Ag2ZnRuO4 in C2/m; DFT-r2SCAN; formation energy per atom: -0.91 eV per atom
GeNb2O7 in Cm; r²SCAN+rVV10; calculated band gap Eg: 2.20 eV
Ag2InAlO4 in P312; DFT-r2SCAN; volume per atom: 12.8 Å³ per atom
Co8Ir2Pd9Sn in P4/mmm; DFT-r2SCAN; calculated band gap Eg: 0.00 eV
Fe6Ga2B in Pnnm; revTPSS; maximum local magnetic moment: 1.93 μ_B; saturation magnetisation μ_0M_s: 1.38 T; absolute spin polarisation at the Fermi level: 42 %; magnetic energy difference ΔE = E_other − EFM (lowest-energy other order): 47 meV per magnetic atom
(0001) HfSnSe3 surface in R-3; r²SCAN+rVV10; valence band maximum below the vacuum level: 4.56 eV
CaMnTiN3 in C2/m; r²SCAN+rVV10; density ρ: 4.47 g/cc; E_compound − E_competing phases: -12 meV atom⁻¹; cohesive energy (E_coh): 5.53 eV per atom
Al2TaO5 in P21/c; DFT-r2SCAN; volume per atom: 9.3 Å³ per atom
Ca2MnAlSi2 in P-3m1, (0001) surface; DFT-r2SCAN; surface energy σ: 0.75 J m-2
Bi5Au2S3 in Cmmm, spin-unpolarized; r²SCAN+rVV10; density ρ: 9.94 g/cc; cohesive energy (E_coh): 3.15 eV per atom; density of states at the Fermi level: 0.272 per eV per atom
Pd5Te in P6322; DFT-PBEsol; formation energy per atom: -0.21 eV per atom
Fe2Se3 in Imm2; DFT-r2SCAN; volume per atom: 24.5 Å³ per atom